Calculated properties

* rhombohedral CuAsBr (R-3m, no. 166): r²SCAN+rVV10 imaginary dielectric function ε2 (interband only) at 3 eV 5.5, imaginary dielectric function ε2 (interband only) at 5 eV 5.0
* LaScIr2Al (I-4m2): DFT-r2SCAN imaginary dielectric function ε2 (interband only) at 0.5 eV 74, imaginary dielectric function ε2 (interband only) at 0.75 eV 47, imaginary dielectric function ε2 (interband only) at 1 eV 36, imaginary dielectric function ε2 (interband only) at 1.25 eV 23, imaginary dielectric function ε2 (interband only) at 1.5 eV 15, imaginary dielectric function ε2 (interband only) at 2 eV 18
* Sc2TaN3 (Pnma): DFT-r2SCAN imaginary dielectric function ε2 (interband only) at 0.5 eV 34, imaginary dielectric function ε2 (interband only) at 0.75 eV 33, imaginary dielectric function ε2 (interband only) at 1 eV 23, imaginary dielectric function ε2 (interband only) at 1.25 eV 9.7, imaginary dielectric function ε2 (interband only) at 1.5 eV 5.1, imaginary dielectric function ε2 (interband only) at 2 eV 2.1
* Ca2MgPd4Sn3 (P-4m2): DFT-r2SCAN imaginary dielectric function ε2 (interband only) at 0.5 eV 68, imaginary dielectric function ε2 (interband only) at 0.75 eV 44, imaginary dielectric function ε2 (interband only) at 1 eV 29, imaginary dielectric function ε2 (interband only) at 1.25 eV 21, imaginary dielectric function ε2 (interband only) at 1.5 eV 15, imaginary dielectric function ε2 (interband only) at 2 eV 7.7
* orthorhombic Sc3Ni4Ge2Si2 (Immm, no. 71): DFT-r2SCAN imaginary dielectric function ε2 (interband only) at 3 eV 14, imaginary dielectric function ε2 (interband only) at 5 eV 9.7
* orthorhombic La2SnBi5 (Cmmm, no. 65): r²SCAN+rVV10 imaginary dielectric function ε2 (interband only) at 3 eV 15, imaginary dielectric function ε2 (interband only) at 5 eV 6.3
* monoclinic Pd8Si2Se (C2/m, no. 12): DFT-r2SCAN imaginary dielectric function ε2 (interband only) at 0.5 eV 89, imaginary dielectric function ε2 (interband only) at 0.75 eV 44, imaginary dielectric function ε2 (interband only) at 1 eV 27, imaginary dielectric function ε2 (interband only) at 1.25 eV 23, imaginary dielectric function ε2 (interband only) at 1.5 eV 24, imaginary dielectric function ε2 (interband only) at 2 eV 18
* rhombohedral Sc4MgPdCu2 (R-3m, no. 166): DFT-r2SCAN imaginary dielectric function ε2 (interband only) at 3 eV 8.3, imaginary dielectric function ε2 (interband only) at 5 eV 7.7
* hexagonal LaNiAs (P6_3/mmc, no. 194): DFT-r2SCAN imaginary dielectric function ε2 (interband only) at 3 eV 8.7, imaginary dielectric function ε2 (interband only) at 5 eV 7.6
* tetragonal NiPt5 (P4/mmm, no. 123): DFT-r2SCAN imaginary dielectric function ε2 (interband only) at 0.5 eV 110, imaginary dielectric function ε2 (interband only) at 0.75 eV 67, imaginary dielectric function ε2 (interband only) at 1 eV 43, imaginary dielectric function ε2 (interband only) at 1.25 eV 35, imaginary dielectric function ε2 (interband only) at 1.5 eV 30, imaginary dielectric function ε2 (interband only) at 2 eV 22
* tetragonal InSn2Se3 (I4/mmm, no. 139): r²SCAN+rVV10 imaginary dielectric function ε2 (interband only) at 3 eV 19, imaginary dielectric function ε2 (interband only) at 5 eV 5.1
* tetragonal Li4RhPdTl2 (P-4m2, no. 115): DFT-r2SCAN imaginary dielectric function ε2 (interband only) at 3 eV 6.0, imaginary dielectric function ε2 (interband only) at 5 eV 3.7
* monoclinic Cu5Au6In (P2/m, no. 10): DFT-r2SCAN imaginary dielectric function ε2 (interband only) at 3 eV 8.7, imaginary dielectric function ε2 (interband only) at 5 eV 4.8
* V5CrMn4 (P4/mmm): DFT-r2SCAN imaginary dielectric function ε2 (interband only) at 3 eV 26, imaginary dielectric function ε2 (interband only) at 5 eV 9.6
* tetragonal Mg2IrCu (P4/mmm, no. 123): DFT-r2SCAN imaginary dielectric function ε2 (interband only) at 0.5 eV 47, imaginary dielectric function ε2 (interband only) at 0.75 eV 41, imaginary dielectric function ε2 (interband only) at 1 eV 42, imaginary dielectric function ε2 (interband only) at 1.25 eV 24, imaginary dielectric function ε2 (interband only) at 1.5 eV 30, imaginary dielectric function ε2 (interband only) at 2 eV 17
* Y5BSe4 (I4/m): DFT-r2SCAN imaginary dielectric function ε2 (interband only) at 0.5 eV 12, imaginary dielectric function ε2 (interband only) at 0.75 eV 3.6, imaginary dielectric function ε2 (interband only) at 1 eV 2.8, imaginary dielectric function ε2 (interband only) at 1.25 eV 2.6, imaginary dielectric function ε2 (interband only) at 1.5 eV 5.5, imaginary dielectric function ε2 (interband only) at 2 eV 5.6